At the HSE level, TiNb₃B₄ in No. 25 shows a V/N of 11 Å^3/atom.

According to GGA-PBEsol, ordered Ga₀.₂₅Al₀.₇₅N in No. 166 has a V/N of 9 Å^3/atom.

At the PET-OMat-S+D3(BJ) (machine-learned potential) level, BeZn2SSe2 in Imm2 shows an isotropic shear modulus μ (Hill approximation) of 35.24 GPa, a VRH-averaged elastic modulus E of 91.02 GPa, a Hill-averaged Poisson ratio of 0.291, a longitudinal acoustic velocity (polycrystalline average) of 5.057 km/s, a polycrystalline shear wave velocity of 2.744 km/s and a Debye temperature from elastic constants of 338.7 K.

According to LDA, BaSn₂S₃ in No. 139 has an E_f of -1.0 eV atom⁻¹.

At the GGA-PBEsol level, Na₃AuTe₂ in No. 167 shows an effective mass of electrons of 0.30 mₑ.

At the GGA-PBEsol level, CsTaTeO₆ in No. 149 shows an E_f of -2.0 eV atom⁻¹.

At the rVV10 level, In₂PbGeTe₂ in No. 8 shows a V/N of 36 Å^3/atom.

At the r²SCAN level, Zn2SnGeN4 in I-4 shows an E_f of -0.2 eV atom⁻¹.

According to HSE, Ag₄NiAu in No. 123 (in the Rh₄NiAu lattice) has a theoretical E_gap of 0.0 eV.

At the HSE03 level, Ba₂As in No. 139 (biaxially strained by +3% in the (100) plane) shows a lowest ω_opt(Γ) (< 0 if imaginary) of -46.75 cm⁻¹.

According to GGA-PBEsol, CdBe₃S₃Se in No. 25 has an E_f of -0.8 eV atom⁻¹.

According to GGA-PBEsol, ordered Ta₀.₂₅Nb₀.₇₅CoGe in No. 215 has an incompressibility of 201 GPa.

According to PET-OMat-S (machine-learned potential), CsRbZnS in No. 216 has an incompressibility of 14 GPa.

At the HSE level, Co4Ga3Ge in P4/mmm (+0.5% uniaxial strain along [110]) shows a magnetic moment per atom of 0.4 μB/atom.

At the r²SCAN level, NaMg2InSe4 in I-42m shows an effective mass of electrons of 0.24 mₑ.

According to DD-RSH-CAM, ordered Cd₀.₅Hg₀.₂₅Zn₀.₂₅S in No. 156 has a theoretical direct gap Eg,dir of 2.095 eV.